crystal	space group	case	functional	result
MnSbF₄	I4₁/amd	121Sb Mössbauer effect	DFT (r2SCAN)	δ_IS (Sb, rel. to InSb) -9.16 mm/s; quadrupole coupling eQV_zz at the Sb site 30.86 mm/s; electric field gradient V_zz at Sb -70.4 ×10²¹ V/m²; EFG asymmetry (Sb) 0.00
KNaAgSb (potassium sodium silver antimonide)	P2₁/m	121Sb Mössbauer effect	r2SCAN+rVV10	δ_IS (Sb, rel. to InSb) 1.04 mm/s; quadrupole coupling eQV_zz at the Sb site 3.72 mm/s; electric field gradient V_zz at Sb -8.50 ×10²¹ V/m²; EFG asymmetry (Sb) 0.83
Pt₁₄AgSb (platinum silver antimonide)	Cmmm	121Sb Mössbauer effect	DFT (r2SCAN)	δ_IS (Sb, rel. to InSb) 1.05 mm/s; quadrupole coupling eQV_zz at the Sb site -1.80 mm/s; electric field gradient V_zz at Sb 4.11 ×10²¹ V/m²; EFG asymmetry (Sb) 0.25
NiSbSe	Pmn21	121Sb Mössbauer spectrum	DFT (r2SCAN)	δ_IS (Sb, rel. to InSb) -2.12 mm/s; quadrupole coupling eQV_zz at the Sb site -12.44 mm/s; electric field gradient V_zz at Sb 28.4 ×10²¹ V/m²; EFG asymmetry (Sb) 0.16
Fe2SbTe3	Pm	121Sb Mössbauer spectrum	DFT (r2SCAN)	δ_IS (Sb, rel. to InSb) -0.59 mm/s; quadrupole coupling eQV_zz at the Sb site -12.37 mm/s; electric field gradient V_zz at Sb 28.2 ×10²¹ V/m²; EFG asymmetry (Sb) 0.59
SmSbO₄	P2₁/c	121Sb Mössbauer effect	DFT (r2SCAN)	δ_IS (Sb, rel. to InSb) 8.13 mm/s; quadrupole coupling eQV_zz at the Sb site -2.90 mm/s; electric field gradient V_zz at Sb 6.60 ×10²¹ V/m²; EFG asymmetry (Sb) 0.31
Ag₃SbO₄	P4₁22	121Sb Mössbauer effect	DFT (r2SCAN)	δ_IS (Sb, rel. to InSb) 7.17 mm/s; quadrupole coupling eQV_zz at the Sb site -1.95 mm/s; electric field gradient V_zz at Sb 4.44 ×10²¹ V/m²; EFG asymmetry (Sb) 0.08
Au₈In₂Sb (gold indium antimonide)	P1̄	121Sb Mössbauer effect	DFT (r2SCAN)	δ_IS (Sb, rel. to InSb) -2.09 mm/s; quadrupole coupling eQV_zz at the Sb site 4.29 mm/s; electric field gradient V_zz at Sb -9.79 ×10²¹ V/m²; EFG asymmetry (Sb) 0.59
Ca2SnSbO6	P21/m	121Sb Mössbauer spectrum	DFT (r2SCAN)	δ_IS (Sb, rel. to InSb) -1.87 mm/s; quadrupole coupling eQV_zz at the Sb site 0.85 mm/s; electric field gradient V_zz at Sb -1.93 ×10²¹ V/m²; EFG asymmetry (Sb) 0.81
Hf₆CrSb₂ (hafnium chromium antimonide)	P6̄2m	121Sb Mössbauer effect	DFT (r2SCAN)	δ_IS (Sb, rel. to InSb) 2.36 mm/s; quadrupole coupling eQV_zz at the Sb site 0.24 mm/s; electric field gradient V_zz at Sb -0.54 ×10²¹ V/m²; EFG asymmetry (Sb) 0.00
SrRh₂SnSb (strontium rhodium tin antimonide)	P4/nmm	121Sb Mössbauer effect	DFT (r2SCAN)	δ_IS (Sb, rel. to InSb) 1.24 mm/s; quadrupole coupling eQV_zz at the Sb site 8.04 mm/s; electric field gradient V_zz at Sb -18.3 ×10²¹ V/m²; EFG asymmetry (Sb) 0.00
La₃Sb₂Se	P3̄m1	121Sb Mössbauer effect	r2SCAN+rVV10	δ_IS (Sb, rel. to InSb) 1.13 mm/s; quadrupole coupling eQV_zz at the Sb site -0.55 mm/s; electric field gradient V_zz at Sb 1.25 ×10²¹ V/m²; EFG asymmetry (Sb) 0.00
FeSr₂SbO₆	P2₁/c	121Sb Mössbauer effect	DFT (r2SCAN)	δ_IS (Sb, rel. to InSb) 8.12 mm/s; quadrupole coupling eQV_zz at the Sb site -0.21 mm/s; electric field gradient V_zz at Sb 0.48 ×10²¹ V/m²
BaNi₄Sb₂ (barium nickel antimonide)	R3̄m	121Sb Mössbauer effect	DFT (r2SCAN)	δ_IS (Sb, rel. to InSb) 1.84 mm/s; quadrupole coupling eQV_zz at the Sb site 4.20 mm/s; electric field gradient V_zz at Sb -9.58 ×10²¹ V/m²; EFG asymmetry (Sb) 0.00
Zr₅AuSb₃ (zirconium gold antimonide)	P6₃/mcm	121Sb Mössbauer effect	DFT (r2SCAN)	δ_IS (Sb, rel. to InSb) 1.92 mm/s; quadrupole coupling eQV_zz at the Sb site -1.61 mm/s; electric field gradient V_zz at Sb 3.67 ×10²¹ V/m²; EFG asymmetry (Sb) 0.58
SnY₆Sb₂Te₃	C2/m	121Sb Mössbauer effect	r2SCAN+rVV10	δ_IS (Sb, rel. to InSb) 1.67 mm/s; quadrupole coupling eQV_zz at the Sb site -0.72 mm/s; electric field gradient V_zz at Sb 1.64 ×10²¹ V/m²; EFG asymmetry (Sb) 0.30
Ba2SbI	R-3m	121Sb Mössbauer spectrum	r2SCAN+rVV10	δ_IS (Sb, rel. to InSb) 1.16 mm/s; quadrupole coupling eQV_zz at the Sb site -2.14 mm/s; electric field gradient V_zz at Sb 4.88 ×10²¹ V/m²; EFG asymmetry (Sb) 0.00
PtBiSbO₆	P3̄1c	121Sb Mössbauer effect	DFT (r2SCAN)	δ_IS (Sb, rel. to InSb) 6.69 mm/s; quadrupole coupling eQV_zz at the Sb site -2.85 mm/s; electric field gradient V_zz at Sb 6.49 ×10²¹ V/m²; EFG asymmetry (Sb) 0.00
Hf4SbAsP2	P-6m2	121Sb Mössbauer spectrum	DFT (r2SCAN)	δ_IS (Sb, rel. to InSb) 1.57 mm/s; quadrupole coupling eQV_zz at the Sb site 1.01 mm/s; electric field gradient V_zz at Sb -2.31 ×10²¹ V/m²; EFG asymmetry (Sb) 0.00
CoRbSbF₆	P3	121Sb Mössbauer effect	DFT (r2SCAN)	δ_IS (Sb, rel. to InSb) -8.43 mm/s; quadrupole coupling eQV_zz at the Sb site 8.72 mm/s; electric field gradient V_zz at Sb -19.9 ×10²¹ V/m²; EFG asymmetry (Sb) 0.00
ZnIn6Sb2	P-62m	121Sb Mössbauer spectrum	r2SCAN+rVV10	δ_IS (Sb, rel. to InSb) -1.98 mm/s; quadrupole coupling eQV_zz at the Sb site 3.23 mm/s; electric field gradient V_zz at Sb -7.37 ×10²¹ V/m²; EFG asymmetry (Sb) 0.00
NaTl2SbCl6	P21/c	121Sb Mössbauer spectrum	r2SCAN+rVV10	δ_IS (Sb, rel. to InSb) -10.90 mm/s; quadrupole coupling eQV_zz at the Sb site 0.30 mm/s; electric field gradient V_zz at Sb -0.69 ×10²¹ V/m²; EFG asymmetry (Sb) 0.62
LiSbP₂O₇	P2₁	121Sb Mössbauer effect	DFT (r2SCAN)	δ_IS (Sb, rel. to InSb) -8.66 mm/s; quadrupole coupling eQV_zz at the Sb site 11.88 mm/s; electric field gradient V_zz at Sb -27.1 ×10²¹ V/m²; EFG asymmetry (Sb) 0.18
VSb (vanadium antimonide)	Pnma	121Sb Mössbauer effect	DFT (r2SCAN)	δ_IS (Sb, rel. to InSb) 1.10 mm/s; quadrupole coupling eQV_zz at the Sb site 6.97 mm/s; electric field gradient V_zz at Sb -15.9 ×10²¹ V/m²; EFG asymmetry (Sb) 0.90